r²SCAN+U predicts that the rubidium zinc nickel fluoride Rb3ZnNi2F9 (space group P-3m1, #164) has an electron effective mass m* of 4.50 mₑ.
r²SCAN+rVV10 predicts that the cesium sodium aluminum bromide Cs2NaAlBr6 (space group P-3m1, #164) has an electron effective mass m* of 0.53 mₑ.
r²SCAN+rVV10 predicts that K6PdAs2 (space group R-3m) has an electron effective mass m* of 0.25 mₑ.
HSE06+SOC predicts that Cu2HgSnSeS3 (space group Cm, #8) has an electron effective mass m* of 0.11 mₑ.